Calculated properties

With RPBE//rev-vdW-DF2, we obtain for atomic aluminum adsorbed as a layer on Ru(0001) (cell cross-section 1.02 nm^2) (remark: not checked against measurements; lies above a mixture of thinner and denser layers in rev-vdW-DF2) an adlayer formation energy per adsorbate at 3.9/nm², with bulk Al as the reference state of -0.71 eV, an adlayer formation energy per adsorbate at 5.9/nm², with bulk Al as the reference state of -0.90 eV and an adlayer formation energy per adsorbate at 7.9/nm², with bulk Al as the reference state of -0.89 eV.
Calculations on an adlayer of CH3O on Ni/Si-terminated NiSi(111) (1.16 nm² cell) with RPBE//rev-vdW-DF2 (remark: not checked against measurements; the surface itself rearranges) yield a mean formation energy per adsorbate at 8.6 per nm², referenced to CH4(g), H2O(g) and H2(g) of 1.04 eV.
With RPBE//rev-vdW-DF2, we obtain for chlorine adatom layer on the silicon-terminated (112) surface of the tetragonal polymorph of WSi2 (cell cross-section 1.24 nm^2) (remark: not checked against measurements; the surface itself rearranges) an average formation energy per adsorbate at a coverage of 6.4 nm⁻², relative to gas-phase Cl2 of -1.80 eV, an average formation energy per adsorbate at a coverage of 8.0 nm⁻², relative to gas-phase Cl2 of -1.61 eV, an average formation energy per adsorbate at a coverage of 9.6 nm⁻², relative to gas-phase Cl2 of -1.42 eV and an average formation energy per adsorbate at a coverage of 10.5 nm⁻², relative to gas-phase Cl2 of -1.33 eV.
With r2SCAN+rVV10//rev-vdW-DF2, we obtain for an overlayer of (CH3)3CN on Si-terminated Mo5Si3(110) (cell cross-section 1.01 nm^2) (remark: not checked against measurements) a mean formation energy per adsorbate at 1.0 per nm², referenced to CH4(g), NH3(g) and H2(g) of 1.79 eV, a mean formation energy per adsorbate at 2.0 per nm², referenced to CH4(g), NH3(g) and H2(g) of 1.79 eV, a mean formation energy per adsorbate at 3.0 per nm², referenced to CH4(g), NH3(g) and H2(g) of 2.11 eV and a mean formation energy per adsorbate at 4.0 per nm², referenced to CH4(g), NH3(g) and H2(g) of 2.33 eV.